Compound, Space group, Method, Result
C6H12Li2O12S2, #2, r²SCAN+rVV10, √⟨u_a²⟩ of S at 298 K 0.107 Å; rms vibrational amplitude of S in the b direction at 298 K 0.103 Å; rms thermal displacement of S atoms parallel to c at 298 K 0.102 Å
Sr2YFe3O8, #123, r²SCAN+U, rms thermal displacement of Sr atoms parallel to c at 298 K 0.089 Å; rms displacement of Sr perpendicular to c at 298 K 0.084 Å; rms thermal displacement of Y atoms parallel to c at 298 K 0.073 Å; rms displacement of Y perpendicular to c at 298 K 0.064 Å; rms thermal displacement of Fe atoms parallel to c at 298 K 0.070 Å; rms displacement of Fe perpendicular to c at 298 K 0.061 Å
Cr3AlB4, #47, r2SCAN, √⟨u_a²⟩ of Cr at 298 K 0.048 Å; rms vibrational amplitude of Cr in the b direction at 298 K 0.050 Å; rms thermal displacement of Cr atoms parallel to c at 298 K 0.051 Å; √⟨u_a²⟩ of Al at 298 K 0.068 Å; rms vibrational amplitude of Al in the b direction at 298 K 0.065 Å; rms thermal displacement of Al atoms parallel to c at 298 K 0.052 Å
Ni3Cu, #123, r2SCAN, rms thermal displacement of Ni atoms parallel to c at 298 K 0.066 Å; rms displacement of Ni perpendicular to c at 298 K 0.066 Å; rms thermal displacement of Cu atoms parallel to c at 298 K 0.069 Å; rms displacement of Cu perpendicular to c at 298 K 0.069 Å
α-PbO2-type zinc fluoride, -, r2SCAN, √⟨u_a²⟩ of Zn at 298 K 0.089 Å; rms vibrational amplitude of Zn in the b direction at 298 K 0.087 Å; rms thermal displacement of Zn atoms parallel to c at 298 K 0.083 Å; √⟨u_a²⟩ of F at 298 K 0.106 Å; rms vibrational amplitude of F in the b direction at 298 K 0.103 Å; rms thermal displacement of F atoms parallel to c at 298 K 0.099 Å
SrNi(SeO4)2, #148, r²SCAN+U, rms thermal displacement of Sr atoms parallel to c at 298 K 0.136 Å; rms displacement of Sr perpendicular to c at 298 K 0.117 Å; rms thermal displacement of Ni atoms parallel to c at 298 K 0.089 Å; rms displacement of Ni perpendicular to c at 298 K 0.078 Å; rms thermal displacement of Se atoms parallel to c at 298 K 0.085 Å; rms displacement of Se perpendicular to c at 298 K 0.075 Å
V2P, Pnma, r2SCAN, √⟨u_a²⟩ of V at 298 K 0.063 Å; rms vibrational amplitude of V in the b direction at 298 K 0.065 Å; rms thermal displacement of V atoms parallel to c at 298 K 0.063 Å; √⟨u_a²⟩ of P at 298 K 0.063 Å; rms vibrational amplitude of P in the b direction at 298 K 0.058 Å; rms thermal displacement of P atoms parallel to c at 298 K 0.064 Å
LaCuSe2, P21/c, r²SCAN+rVV10, √⟨u_a²⟩ of Se at 298 K 0.106 Å; rms vibrational amplitude of Se in the b direction at 298 K 0.128 Å; rms thermal displacement of Se atoms parallel to c at 298 K 0.095 Å